Calculated properties

compound & system & method & remark & O 1s BE shift (initial state only) vs. mean O BE of the defect-free film [eV] & ΔE$_B$(O 1s, initial state) with respect to the same site in the defect-free cell [eV] \\
\hline
amorphous InGaZnO4 (cooled at 3 K/ps) & O atom (bonded to 1 Ga and 2 Zn; 3.98 Å from the defect) at an O vacancy holding one H (charge -1; as H on metal; the missing O was bonded to 1 In, 1 Ga and 1 Zn; nearest metals In at 1.7 Å, Ga at 1.8 Å, Zn at 2.1 Å, Zn at 2.8 Å and Ga at 3.1 Å) & r2SCAN & not checked against measurements; a learned potential made the glass; metals trap two of the electrons, and in HSE06 such forms are almost never as stable as charge +1; without the cell's charged background, about 0.2 eV higher per unit of positive charge; with the core hole its sign may differ & -0.01 & -0.01 \\